DD-RSH-CAM gives NaCaPbNbO6 [F-43m] (on the lattice of NaSrPbNbO6) a calculated Eg (direct) of 4.462 eV. HSE06 gives ordered Al2Sn0.5Si0.5Te [I-4] (-1% biaxial strain in the (001) plane) an atomic volume of 27.9 Å3/atom. r2SCAN gives HfFe4Cu [F-43m] a net spin moment of 1.49 μB per atom. PBEsol predicts that CaV2Se4 [C2/m] has an atomic volume of 21.8 Å3/atom. HSE06 predicts that cubic Ag3PO4 (-0.8% uniaxial strain along [001]) has a density of 6.261 g/cm3, a mean NN distance of 1.861 Å, a smallest first-neighbour distance of oxygen of 1.545 Å, a distance from oxygen to the furthest atom in its first coordination sphere of 1.545 Å and an average transverse strain of 0.311 %. Measurements on unstrained Ag3PO4 (cubic, P-43n) find a density of 6.37 g/cm³ (298 K). r2SCAN+rVV10 predicts that NbSn2S5Se [P3m1] (-0.75% uniaxial strain along [11-20]) has an average transverse strain of 0.187 %. vdW-DF predicts that HfZrAl [P63/mmc] has an E_form of -0.32 eV atom⁻¹. PBEsol gives HfNbO4 [P-421m] a DOS within ~0.4 eV of EF of 0.542 states/eV per atom. PBEsol predicts that Co2AgCu2 [R-3m] has a net spin moment of 0.63 μB per atom. PET-OMat-S (machine-learned potential) gives Cu6MgGe [P4/mmm] a Hill-averaged shear modulus GH of 33.28 GPa, an aggregate Young's modulus Y (VRH) of 90.96 GPa, an elastic stiffness c11 of 134.1 GPa, an elastic stiffness c12 of 95.17 GPa, an elastic stiffness c13 of 108.6 GPa and an elastic stiffness c33 of 131.7 GPa. HSE06 predicts that Pd3InSn2 [P6/mmm] has a calculated energy band gap of 0.00 eV. PBEsol predicts that CsKZn2As2 [P-3m1] has a hole effective mass (harmonic mean over directions) of 0.080 mₑ, a Hill-averaged shear modulus GH of 23.40 GPa, an aggregate Young's modulus Y (VRH) of 57.06 GPa, an elastic stiffness c11 of 96.41 GPa and an elastic stiffness c12 of 28.73 GPa.